First-principles data

LAK run on rhombohedral InO3Ti in R3c finished: net magnetization = 0.17 Bohr magnetons per atom
DFT (LDA) run on Ba3Ta2O8 in R-3m finished: conduction-band effective mass = 0.42 mₑ